Task: estimate the DFT (r2SCAN) result for Cs<sub>2</sub>Ni<sub>3</sub>C<sub>14</sub>Bi<sub>4</sub> [P6/m].
Answer: density 5.27 g/cm³, energy above competing phases 91 meV/atom, cohesive energy 5.70 eV/atom and states at Fermi level 0.33 per eV per atom

Task: estimate the DFT (r2SCAN) result for 9R-BaSiO<sub>3</sub>.
Answer: volume 11.8 Å³ per atom

Q: What does DFT (r2SCAN) give for the titanium vanadium oxide Ti<sub>2</sub>V<sub>2</sub>O<sub>9</sub> [C2/m]?
A: The formation energy is -2.83 eV per atom.

Q: What does r2SCAN+rVV10 give for K<sub>4</sub>Ba<sub>5</sub>Pt<sub>4</sub>Zn<sub>4</sub>C<sub>12</sub> (0001) [P-3m1]?
A: The work function is 2.68 eV.

Task: estimate the DFT (r2SCAN) result for PbLa<sub>7</sub>GaAl<sub>7</sub>O<sub>24</sub> (01-1) [P1].
Answer: surface energy 1.57 J/m²

Q: What does B3LYP give for Ni<sub>16</sub>Si<sub>7</sub>PoO<sub>32</sub> [P-43m]?
A: The magnetic moment is 0.00 μB per atom.

Task: estimate the r2SCAN+rVV10 result for a (001) slab of FrCu<sub>7</sub> intermetallic [C2/m].
Answer: work function 2.08 eV

Q: What does DFT (r2SCAN) give for a (10-11) slab of La<sub>2</sub>Mn<sub>2</sub>Ni<sub>15</sub> intermetallic [R-3m]?
A: The adsorption energy of O by r2SCAN is -1.19 eV.